Simulation summary

Crystal  Space group  System  Method  Remark  Result
MoRe$_{3}$S$_{4}$Te$_{4}$  R3m, No. 160  -  DFT-r2SCAN  -  density of states within about 0.4 eV of the Fermi level 0.251 states/eV per atom
orthorhombic tungsten ditelluride  -  -  DFT (LDA)  -  density of states within about 0.4 eV of the Fermi level 0.275 states/eV per atom
hcp zirconium  -  neutral point defect H$_{\mathrm{i}}$, 36-atom simulation cell  DFT-PBEsol  -  density of states within about 0.4 eV of the Fermi level 1.092 states/eV per atom
Mo2GaC MAX phase  P63/mmc  N substituting for C, 12.5% N  DFT-PBEsol  -  density of states within about 0.4 eV of the Fermi level 0.583 states/eV per atom
HfFeSi  Pnma, No. 62  -  DFT-PBEsol  -  density of states within about 0.4 eV of the Fermi level 0.538 states/eV per atom
CuNiZn$_{2}$Al$_{8}$  P422, No. 89  -  DFT-PBE  -  density of states within about 0.4 eV of the Fermi level 0.304 states/eV per atom
RuNbO4  Cmmm  N substituting for O (next to 2 Nb and 1 Ru), 1 in 16  PW91  -  density of states within about 0.4 eV of the Fermi level 0.616 states/eV per atom
HfZr$_{2}$CN$_{2}$  P3m1, No. 156  -  DFT-PBE  -  density of states within about 0.4 eV of the Fermi level 0.287 states/eV per atom
LiCd  R$\bar{3}$m, No. 166  point defect In$_{\mathrm{Cd}}$, 25% In doping  DFT-PBEsol  -  density of states within about 0.4 eV of the Fermi level 0.352 states/eV per atom
ordered KBa$_{1.5}$Sr$_{0.5}$Ca  R3m, No. 160  -  DFT-PBE  -  density of states within about 0.4 eV of the Fermi level 1.485 states/eV per atom; energy of mixing from K2Ba3Sr3 and K2Ba3Ca3 in the R3m structure -6.250 meV/atom
LiTi$_{2}$O$_{4}$ spinel  -  point defect B$_{\mathrm{O}}$, 12.5% B doping  DFT-PBEsol  -  density of states within about 0.4 eV of the Fermi level 0.329 states/eV per atom
Fe$_{5}$Rh$_{2}$Pd$_{3}$  P4/mmm, No. 123  -  DFT-PBE  -  density of states within about 0.4 eV of the Fermi level 1.020 states/eV per atom; spin polarisation near the Fermi level -30.86 %; largest spin moment on one atom 3.037 μB
Si$_{3}$CGe$_{2}$  Cm, No. 8  neutral point defect Ge$_{\mathrm{i}}$, 36-atom simulation cell  DFT-PBE  -  density of states within about 0.4 eV of the Fermi level 0.104 states/eV per atom
ordered Ge$_{1.5}$Si$_{1.5}$C  P3m1, No. 156  -  DFT-r2SCAN  -  density of states within about 0.4 eV of the Fermi level 0.111 states/eV per atom
Ti$_{2}$MnBe  Fm$\bar{3}$m, No. 225  -  DFT-PBE  -  density of states within about 0.4 eV of the Fermi level 0.636 states/eV per atom
ZrNbC$_{2}$  R$\bar{3}$m, No. 166  point defect W$_{\mathrm{Nb}}$, 1-in-7 replacement  vdW-DF-cx  -  density of states within about 0.4 eV of the Fermi level 0.309 states/eV per atom
HfZrC2  P4/mmm  -  DFT-r2SCAN  -  density of states within about 0.4 eV of the Fermi level 0.127 states/eV per atom
TaRu$_{3}$  Pm$\bar{3}$m, No. 221  -  DFT-PBEsol  -  density of states within about 0.4 eV of the Fermi level 1.085 states/eV per atom
TiNbAlC  P$\bar{6}$m2, No. 187  neutral point defect V$_{\mathrm{C}}$, 32-atom simulation cell  DFT-r2SCAN  -  density of states within about 0.4 eV of the Fermi level 0.439 states/eV per atom
Ca3LaSi8  P-4m2  -  DFT-r2SCAN  -  density of states within about 0.4 eV of the Fermi level 0.265 states/eV per atom
Hf$_{3}$ZrTi$_{2}$N$_{6}$  P2/m, No. 10  neutral point defect C$_{\mathrm{i}}$, 24-atom simulation cell  DFT (LDA)  -  density of states within about 0.4 eV of the Fermi level 0.316 states/eV per atom
Z-phase NbCrN  -  point defect Bi$_{\mathrm{Nb}}$, 25% Bi doping  rSCAN  -  density of states within about 0.4 eV of the Fermi level 0.474 states/eV per atom
RuIrO4  P-421m  neutral O vacancy (next to 1 Ir and 2 Ru), 24-atom cell  DFT-r2SCAN  -  density of states within about 0.4 eV of the Fermi level 0.535 states/eV per atom
Au$_{5}$Sb  R32, No. 155  -  DFT-PBE  doubtful  density of states within about 0.4 eV of the Fermi level 0.313 states/eV per atom